First-principles data

wurtzite mercury selenide was studied in RPA@r2SCAN, where its total energy with respect to the P63/mmc structure equals -109.2 meV atom⁻¹. Bi1 Ca1 Cu1 (space group No. 186) was studied in HSE06 (remark: doubtful: it includes the strain energy of another functional's geometry), where its total energy with respect to the P63/mmc structure equals 10.42 meV atom⁻¹. Within HSE06, zinc-blende mercury telluride (remark: doubtful: it includes the strain energy of another functional's geometry) is found to have a total energy with respect to the P63/mmc structure of -177.1 meV atom⁻¹. Within vdW-DF-cx, rock-salt hafnium nitride (space group No. 225) (remark: doubtful: it includes the strain energy of another functional's geometry) is found to have a total energy with respect to the P63/mmc structure of -33.16 meV atom⁻¹. Within SevenNet-0 (machine-learned potential), Mn3 Sn1 (space group No. 223) (remark: not the ground state) is found to have a total energy with respect to the P63/mmc structure of 49.16 meV atom⁻¹. CrN (space group P63mc) was studied in TPSS (remark: doubtful: it includes the strain energy of another functional's geometry), where its total energy with respect to the P63/mmc structure equals -0.53 meV atom⁻¹. Ag1 Cu2 (space group No. 139) was studied in PET-OMat-S (machine-learned potential), where its total energy with respect to the P63/mmc structure equals -98.26 meV atom⁻¹. Within SCAN+rVV10, N2 Te1 Zr2 (space group No. 164) (remark: doubtful: it includes the strain energy of another functional's geometry) is found to have a total energy with respect to the P63/mmc structure of 6.10 meV atom⁻¹. Within LDA, PtSn (space group Pm-3m) (remark: doubtful: it includes the strain energy of another functional's geometry) is found to have a total energy with respect to the P63/mmc structure of 380.3 meV atom⁻¹. Within vdW-DF-C09, zinc telluride (space group No. 194) (started as Cmcm) (remark: doubtful: it includes the strain energy of another functional's geometry) is found to have a total energy with respect to the P63/mmc structure of -1.20 meV atom⁻¹. Within LDA, titanium dioxide (space group No. 141) is found to have a total energy with respect to the P63/mmc structure of 0.32 meV atom⁻¹. Ni3 Ti1 (space group No. 59) was studied in HSE06 (remark: doubtful: it includes the strain energy of another functional's geometry), where its total energy with respect to the P63/mmc structure equals 68.02 meV atom⁻¹. Within RPA@r2SCAN, Re2GaC (space group P-6m2) is found to have a total energy with respect to the P63/mmc structure of -143.8 meV atom⁻¹. calcium hydride (space group No. 225) was studied in B3PW91 (remark: doubtful: it includes the strain energy of another functional's geometry), where its total energy with respect to the P63/mmc structure equals -49.49 meV atom⁻¹. Within HSE06, V2AlC (space group R-3m) (remark: doubtful: it includes the strain energy of another functional's geometry) is found to have a total energy with respect to the P63/mmc structure of 106.9 meV atom⁻¹. Within LDA (VWN), As1 Sb1 Sc2 (space group No. 123) (remark: doubtful: it includes the strain energy of another functional's geometry) is found to have a total energy with respect to the P63/mmc structure of 55.65 meV atom⁻¹.